We ran GGA-PBEsol on AuTe2Cl [Cmcm] (r2SCAN structure, axes a < c < b) (remark: without dispersion, so weakly bound layers or chains may lie too far apart; its Fermi surface is small, so slight doping could change this greatly) and found that its average Fermi velocity is 4.96 ×10⁵ m/s.
When a Cl substitutional (ClMo) in Mo (molybdenum) [Im-3m] is calculated with r2SCAN meta-GGA (remark: not checked against measurements), the relative formation energy of Cl (most stable site = 0) is 0.00 eV.
We ran rev-vdW-DF2 on Sn_O in free-standing monolayer SnO (remark: such values missed their lab check) and found that its double acceptor level (-/2-) above Ev is 2.54 eV, its double acceptor level (-/2-) below Ec is 0.51 eV and its ε(-1/-2) vs. vacuum is -3.05 eV.
When the reaction N-H* + Ru(C6H6)(chd) → N-Ru(C6H6)(chd·H)* (Ru(C6H6)(chd) = (benzene)(1,3-cyclohexadiene)ruthenium) on AlN(0001) with every outermost Al atom capped, 75% by NH2 and 25% by NH3 (1.00 nm² cell, gas at 10 Pa) is calculated with transition-state theory on HSE06-D3(BJ)//r2SCAN+rVV10 (remark: r2SCAN+rVV10 missed its lab check on sticking probabilities; a lower path may exist; the polar slab has an unscreened field), the log10 of the forward rate constant from the adsorbed state (s⁻¹) at 250 °C is -10.9.
When an ordered monolayer of the alkyne C14H26 (Si-H* + R-C≡CH → Si-CH=CHR*, R = dodecyl) on (111)-oriented silicon passivated with one hydrogen atom on each topmost atom (3.13 molecules per nm², 2 per cell) is calculated with rev-vdW-DF2 (remark: this kind of calculation missed its lab check), the film thickness from the topmost atom of the uncoated substrate to the topmost atom of the monolayer, ignoring hydrogen is 11.5 angstrom.
We ran rev-vdW-DF2//r2SCAN+rVV10 on tetrakis(tert-butoxo)hafnium adsorbed on a full inhibitor layer of aniline (bound by aniline → C6H6N* + ½ H2; 1.9 per nm²), less one molecule per cell, on clean Ru(0001) surface (1.57 nm² cell) (remark: not checked against measurements) and found that its molecular ΔE_ads (negative for binding) is -1.07 eV.
When P on Hf's site in monoclinic HfO2 [P21/c] (charge 0, spin 1/2, about C1 symmetry, nucleus: O with 1 P at 1.57 Å and 2 Hf at 2.21 to 2.29 Å, 1.57 Å from the atom with the most spin) is calculated with HSE06 hybrid DFT (remark: this charge is never the stable one), the ¹⁷O principal hyperfine coupling constant (smallest in magnitude) is -30.9 MHz, the intermediate-magnitude principal value of the ¹⁷O hyperfine tensor is -32.4 MHz, the ¹⁷O principal hyperfine coupling constant (largest in magnitude) is -77.0 MHz and the core spin-polarisation contribution to A_iso(¹⁷O) is 11.0 MHz.
We ran B3LYP-D4/C-PCM with no outer waters on the dication [Zn(C6H5N3)(H2O)5]²⁺ in water (octahedral, singlet, ligand bound by 1 ring N, protonated at ring N; ligand, in any protonation state: benzotriazole) and found that its O–H bond length for the most positively charged H is 0.971 angstrom, its ZPE correction is 606.2 kJ mol⁻¹ and its number of atoms directly bonded to the zinc atom is 6.
We ran rev-vdW-DF2//r2SCAN+rVV10 on CO2 adsorbed on hydroxylated wurtzite ZnO(10-10), with 3.0 terminal OH, 3.0 bridging OH and 3.0 H2O per nm² (coverage 0.75 per nm², intact) (remark: not checked against measurements; at best metastable, as a reacted form is lower in r2SCAN+rVV10) and found that its E_ads (negative for stable adsorption) is -0.27 eV.
When a Zn atom (neighbours O at 1.92, 1.97, 2.04 and 2.05 Å; nearest metal Zn at 2.87 Å; 4.65 Å from the defect) at an O vacancy (charge +1; the missing O was bonded to 2 Ga and 2 Zn; nearest metals Zn at 1.7 Å, Ga at 1.8 Å, Ga at 2.2 Å, Zn at 2.9 Å and Ga at 3.6 Å) in amorphous ternary oxide containing gallium and zinc in a mole ratio of 1 to 2 is calculated with r2SCAN meta-GGA (remark: a learned potential made the glass; this form is never the stable one in HSE06), the s-projected atomic spin population (PAW sphere) is 0.004 electrons, the np↑ − np↓ within the atomic PAW sphere is 0.003 electrons and the local d spin magnetization in the PAW sphere is 0.001 electrons.
When a free-standing 3.03 nm thick (110) film of Al3Sc [Pm-3m] (21 atomic layers, both faces Al-terminated, 300 K, current along [001]) is calculated with RPBE on rescaled r2SCAN geometries (remark: not checked against measurements), the ballistic conductance per unit width is 20.2 G₀/nm, the area-normalized ballistic conductance is 0.511 ×10¹⁵ S/m², the ballistic conductance per area normalized to the bulk value is 0.890 and the relative conductivity σ/σ_bulk (constant-τ approximation, same τ for both) is 0.656.
When the reaction Si* + CH3OH(g) → Si(OCH3)* + H* (on O) at a top Si atom (originally bonded to 4 O) on a-SiO2 carrying 1.4 free OH nm⁻² (1.45 nm² cell) is calculated with ωB97M-V//r2SCAN+rVV10 (remark: not checked against measurements; one patch of a glass that a learned potential made; the site is in a strained three-membered ring; the surface is metastable, as it has a lower form), the reaction energy of ligand uptake is -1.85 eV.